DFT results

When the reaction AlCl3 → AlCl2* + Cl* at a full inhibitor layer of aniline (bound by aniline → C6H6N* + ½ H2; 2.7 per nm²), less one molecule per cell, on clean (110) facet of W (simulation cell cross-section 1.48 nm²) is calculated with r2SCAN+rVV10 (remark: not checked against measurements), the transition-state energy (relative to the separated reactants) is -3.22 eV, the activation barrier (from the adsorbed state) is 0.11 eV and the reaction energy (from the separated reactants to the adsorbed products) is -3.37 eV.
We ran transition-state theory on r2SCAN+rVV10 on the reaction MoO2Cl2 → MoO2Cl* + Cl* at a full inhibitor layer of bis(dimethylamino)dimethylsilane (bound by SiMe2(NMe2)2 → SiC4H12N* + C2H6N*; 1.3 per nm²) on bare cubic TaN(100), distorted (1.54 nm² cell, gas at 10 Pa) (remark: not checked against measurements; from a constrained structure, not a true saddle; its electronic state is in doubt; the ideal slab's distortion is peculiar to this cell; with estimated vibrations) and found that its log10 of the net rate per site in s⁻¹, ignoring competing reactions (250 °C) is 4.2, its log10 of the net rate per site in s⁻¹, ignoring competing reactions (400 °C) is 4.2 and its log10 of the net rate per site in s⁻¹, ignoring competing reactions (550 °C) is 4.1.
We ran transition-state theory on rev-vdW-DF2//r2SCAN+rVV10 on the reaction HfCp(OMe)3 → C8H13HfO3* + H* (by C-H scission; HfCp(OMe)3 = (cyclopentadienyl)trimethoxohafnium) on clean (111) facet of Cu (surface cell area 0.88 nm², p = 10 Pa) (remark: this method missed its lab check on sticking probabilities; crowded by its periodic images) and found that its Arrhenius activation energy of the reaction from the adsorbed state (250 °C) is 1.06 eV, its log10 of the rate constant of the reaction from the adsorbed state in s⁻¹ (250 °C) is 2.7, its log10 of the reverse rate constant in s⁻¹ (250 °C) is 4.7 and its log10 of the reaction probability per collision (250 °C) is -10.4.
We ran ωB97M-V//r2SCAN+rVV10 on the reaction O-H* + HfCl4 → O-HfCl3* + HCl at a full inhibitor layer of aniline (bound by aniline + NH2* → C6H6N* + NH3; 3.8 per nm²), less one molecule per cell, on (001)-oriented monoclinic HfO2 with an aminated surface of 3.8 NH2 bridges and 3.8 OH bridges per nm² (simulation cell cross-section 1.06 nm²) (remark: not checked against measurements; the slab has a lower form) and found that its reaction energy (from the separated reactants to the separated products) is -0.97 eV.
When the reaction MoO2Cl2 → MoO2Cl* + Cl* at a full inhibitor layer of 1,2-ethanedithiol (bound by ethanedithiol → C2H5S2* + ½ H2; 3.4 per nm²) on clean TiN(100) surface (surface cell area 1.78 nm², p = 10 Pa) is calculated with transition-state theory on r2SCAN+rVV10 (remark: not checked against measurements; from a constrained structure, not a true saddle; the inhibitors move aside, over an unknown barrier; the product can fall back, so it assumes a further step that takes 1 s; the reference layer relaxed to a lower form; with estimated vibrations), the log10 of the net rate per site in s⁻¹, ignoring competing reactions (250 °C) is -6.2, the log10 of the net rate per site in s⁻¹, ignoring competing reactions (400 °C) is -4.6 and the log10 of the net rate per site in s⁻¹, ignoring competing reactions (550 °C) is -5.1.
When tetrakis(dimethylamido)hafnium adsorbed on a full inhibitor layer of aniline (bound by aniline → C6H6N* + ½ H2; 3.9 per nm²) on Mo(110), with half a layer of O in threefold hollows (2×1) (1.82 nm² cell) is calculated with transition-state theory on r2SCAN+rVV10 (remark: not checked against measurements; with estimated vibrations), the Arrhenius activation energy of molecular desorption (250 °C) is 0.70 eV, the log10 of the prefactor of molecular desorption in s⁻¹ (250 °C) is 19.1, the log10 of the rate constant of molecular desorption in s⁻¹ (150 °C) is 10.8 and the log10 of the rate constant of molecular desorption in s⁻¹ (250 °C) is 12.4.
We ran transition-state theory on optB88-vdW//r2SCAN+rVV10 on the reaction O-H* + Ru(cymene)(chd) → O-Ru(chd)(cymene·H)* (Ru(cymene)(chd) = (1,3-cyclohexadiene)(p-cymene)ruthenium) on model native oxide of Mo: a-MoO3, 4.1 OH nm⁻² (surface cell area 1.46 nm², p = 10 Pa) (remark: r2SCAN+rVV10 missed its lab check on sticking probabilities; a lower path may exist; a spin crossing wasn't calculated; a structure isn't fully relaxed; its electronic state is in doubt; one patch of a glass that a learned potential made; with estimated vibrations) and found that its log10 of the rate constant of the reaction from the adsorbed state in s⁻¹ (250 °C) is -3.7.
We ran r2SCAN+rVV10 on the reaction Ru(EtCp)2 → C14H17Ru* + H* (by C-H scission; Ru(EtCp)2 = bis(ethylcyclopentadienyl)ruthenium) on bare Ru(10-10) (0.92 nm² cell) (remark: this method missed its lab check on barriers; crowded by its periodic images; its electronic state is in doubt; r2SCAN+rVV10's magnetism here may be an artefact; the adsorbed molecule has a nearly broken bond) and found that its activation barrier (from the adsorbed state) is 0.31 eV.
When the reaction [C8H17O3P]H* + MoO2Cl2 → [C8H17O3P]MoO2Cl* + HCl at a full inhibitor layer of octylphosphonic acid (bound by OctPO3H2 + OH* → PC8H18O3* + H2O; 4.1 per nm²) on amorphous SiO2 with 4.1×10¹⁴ OH/cm² (surface cell area 1.45 nm², p = 10 Pa) is calculated with transition-state theory on r2SCAN+rVV10 (remark: not checked against measurements; a chelated product may be lower; one patch of a glass that a learned potential made; the separated products may be too high; the slab has a lower form; with estimated vibrations), the Arrhenius activation energy of desorption of the gaseous product (400 °C) is 0.64 eV, the log10 of the prefactor of desorption of the gaseous product in s⁻¹ (400 °C) is 15.9 and the log10 of the rate constant of desorption of the gaseous product in s⁻¹ (400 °C) is 11.1.
We ran ωB97M-V//r2SCAN+rVV10 on the reaction Ru(cymene)(chd·H)* + H2 → Ru(chd·H)(H2)* + cymene on β-Si3N4(0001) with 6.0 OH and 6.0 NH per nm², carrying the product of O-H* + Ru(cymene)(chd) → O-Ru(cymene)(chd·H)* (simulation cell cross-section 1.50 nm²) (remark: not checked against measurements; a lower path may exist; from a constrained structure, not a true saddle; the slab has a lower form) and found that its activation barrier (from the adsorbed state) is 1.56 eV and its transition-state energy (relative to the separated reactants) is 1.45 eV.
When HfCl4 adsorbed on a full inhibitor layer of trimethoxy(propyl)silane (bound by Si(nPr)(OMe)3 → SiC6H15O3* + ½ H2; 1.8 per nm²) on bare Pt(111) (1.67 nm² cell, gas at 10 Pa) is calculated with transition-state theory on r2SCAN+rVV10 (remark: not checked against measurements; with estimated vibrations), the log10 of the equilibrium fractional coverage by the intact molecule, ignoring reactions (250 °C) is -0.5.
We ran r2SCAN+rVV10 on the reaction O-[C3H9Si]* + MoCl5 → O-MoCl4* + [C3H9Si]Cl at a full inhibitor layer of (dimethylamino)trimethylsilane (bound by SiMe3(NMe2) + H* → SiC3H9* + C2H7N; 3.3 per nm²), less one molecule per cell, on Si0.5Ge0.5(100) with OH on the Si end and H on the Ge end of each dimer, placed on alternate sides of the row (simulation cell cross-section 1.22 nm²) (remark: not checked against measurements; one random arrangement of the alloy) and found that its reaction energy (from the separated reactants to the adsorbed products) is 0.25 eV and its reaction energy (from the separated reactants to the separated products) is -0.43 eV.